We ran PET-OMat-S+D3(BJ) (machine-learned potential) on Sr3Mg2Cu2As4 (#164) (remark: without LO-TO splitting) and found that its top optical phonon is 293 cm⁻¹. When Sc2Se3 (scandium sesquiselenide) (#12) is calculated with r2SCAN+rVV10 (remark: doubtful: it includes the strain energy of another functional's geometry), the energy relative to the R-3 structure is -18.68 meV/atom. We ran PBEsol on Zr6N (#162) and found that its calculated band gap is 0.00 eV. We ran r2SCAN on SbVO4 (#141) and found that its energy of formation is -1.98 eV per atom. We ran PET-MAD-S 1.6+D3(BJ) (machine-learned potential) on Sc2S3 (discandium trisulfide) (#11) and found that its energy of formation is -2.27 eV per atom. Measurements on Sc2S3 (Fddd) find a formation enthalpy of -1171.5 kJ/mol (298 K). We ran PET-OMat-S (machine-learned potential) on TiAg2 (#139) and found that its volume is 17.2 Å³ per atom. When CoCu5 (Cmmm) is calculated with PBEsol+SOC, the density of states within about 0.2 eV of the Fermi level is 0.848 states/eV per atom, the largest spin moment on one atom is 1.302 μB and the largest orbital moment on one atom, in size is 0.157 μB. When Y2In2S (#166) (+2% (0001) biaxial strain) is calculated with HSE06 (remark: without LO-TO splitting), the top optical phonon is 319 cm⁻¹. We ran MACE-MPA-0 (machine-learned potential) on BaCdLa2O5 (#71) and found that its volume is 17.3 Å³ per atom. We ran r2SCAN+D3(BJ) on Mo2W2Se3S5 (Cm) and found that its volume is 18.9 Å³ per atom. We ran HISS on Ge5Si3 (#160) and found that its calculated band gap is 1.27 eV. We ran r2SCAN on YTiN2 (#166) and found that its lattice constant a is 3.196 Å, its lattice constant c is 15.91 Å, its density is 5.834 g/cm³ and its mean distance to the nearest neighbour is 2.227 Å.